DFT results

Q: What does PBEsol give for a Hf-on-Ti substitution in titanium niobium germanide (Ti2Nb3Ge3) [P6_3/mcm] (sublattice concentration 1/8)?
A: The electronic density of states near the Fermi level (within about 0.4 eV) is 0.877 states/eV per atom.

Task: estimate the LDA result for SnVS2Se2 [P-3m1].
Answer: electronic density of states near the Fermi level (within about 0.4 eV) 0.417 states/eV per atom, electron spin polarization in an energy window around EF 23.44 % and maximum atom-resolved spin moment 0.746 μ_B

Task: estimate the HSE06 result for ordered Hf0.5Zr0.5B2 [P6/mmm].
Answer: electronic density of states near the Fermi level (within about 0.4 eV) 0.080 states/eV per atom

Q: What does rev-vdW-DF2 give for a neutral Au vacancy in CaAu2Si2 [I4/mmm] (25-atom cell)?
A: The electronic density of states near the Fermi level (within about 0.4 eV) is 0.322 states/eV per atom.

Q: What does MS1 give for a Pd-on-Pt substitution in platinum monoboride [R-3m] (sublattice concentration 1/14)?
A: The electronic density of states near the Fermi level (within about 0.4 eV) is 0.221 states/eV per atom.

Q: What does OFR2 give for a Si-on-Ge substitution (9-fold site) in scandium nickel germanide (Sc3Ni4Ge4) [Immm] (sublattice concentration 1/12)?
A: The electronic density of states near the Fermi level (within about 0.4 eV) is 0.545 states/eV per atom.

Task: estimate the HSEsol+SOC result for a neutral W-on-Y antisite defect in yttrium tungsten oxide (YWO4) [Cmmm] (periodic cell with 24 atoms).
Answer: electronic density of states near the Fermi level (within about 0.4 eV) 0.198 states/eV per atom

Task: estimate the BEEF-vdW result for a La-on-Sr substitution in Sr2Ag4GaSn3 intermetallic [C222] (sublattice concentration 1/6).
Answer: electronic density of states near the Fermi level (within about 0.4 eV) 0.500 states/eV per atom